PET-OMAD-S (machine-learned potential) predicts that TiWAlSn₃ (space group Cc, monoclinic) has an elastic Debye temperature θD of 292.5 K.
DFT-PBE gives BaAgCuO₂ (space group C2/c, monoclinic) an elastic Debye temperature θD of 220.9 K.
MACE-MPA-0+D3(BJ) (machine-learned potential) predicts that BaSr₂Si₆N₂O₁₂ (space group P3̄, trigonal) has an elastic Debye temperature θD of 436.0 K.
SevenNet-0 (machine-learned potential) gives CaPbB4C4 (space group I422) an elastic Debye temperature θD of 417.7 K.
PBE+D3 gives Cd₂SeS (space group P4̄m2, tetragonal) an elastic Debye temperature θD of 191.6 K.
MACE-MPA-0 (machine-learned potential) gives HfZr₃NbN₅ (space group Imm2, orthorhombic) an elastic Debye temperature θD of 521.1 K.
DFT-PBE gives Sn4S5Te3 (space group R3m) an elastic Debye temperature θD of 157.2 K.
PET-OMat-S (machine-learned potential) gives Co₄Pt₃Cu₅ (space group Pmm2, orthorhombic) an elastic Debye temperature θD of 307.2 K.
DFT-PBEsol predicts that Hf₂MoWO₁₀ (space group Pm, monoclinic) has an elastic Debye temperature θD of 197.5 K.
GFN1-xTB (tight binding) gives CuAu-ordered AlGaAs₂ an elastic Debye temperature θD of 296.3 K.
MACE-MPA-0 (machine-learned potential) gives Ga2AlAsSb2 (space group Cm) an elastic Debye temperature θD of 261.9 K.
MACE-MPA-0 (machine-learned potential) gives Ba₂SnO₄ (space group Pbam, orthorhombic) an elastic Debye temperature θD of 307.8 K.
DFT-PBE predicts that Li₂Ag (space group R3m, rhombohedral) has an elastic Debye temperature θD of 205.3 K.
SevenNet-0 (machine-learned potential) predicts that Ga3Al2AsSb4 (space group Cm) has an elastic Debye temperature θD of 212.5 K.
DFT-PBEsol predicts that Cd₂TeS (space group P4̄m2, tetragonal) has an elastic Debye temperature θD of 179.8 K.
SevenNet-0+D3(BJ) (machine-learned potential) predicts that MgCdHgO₃ (space group Cm, monoclinic) has an elastic Debye temperature θD of 221.4 K.